* Ba4Zn intermetallic (space group I4/mmm): PET-OMAD-S (machine-learned potential) energy of formation -0.05 eV per atom